Computed values

Cu2InAlS4 (copper indium aluminum sulfide) (I-42m, no. 121), -1.5% uniaxial strain along [001] by r²SCAN+D3(BJ)-ATM -> volume per atom 19.4 Å^3/atom
strontium carbide (C2/c, no. 15), on the lattice of BaC2 by HSE06 -> calculated E_g 4.00 eV